Calculations on VFe$_2$Pt$_6$ in Fmmm with GGA-PBEsol (remark: doubtful) yield a calculated energy gap of 0.00 eV. Calculations on the (001) surface of Zn$_2$ZrGe$_2$ in Cmcm (3.8-Å-thick slab) with GGA-PBEsol yield a calculated energy gap of 0.00 eV. With HSE06, we obtain for Sr$_4$PbS$_5$ in I4/mmm a calculated energy gap of 1.98 eV. Calculations on the (001) surface of Mg$_2$YAu in Cmcm (12.0-Å-thick slab) with HSE06 yield a calculated energy gap of 0.00 eV.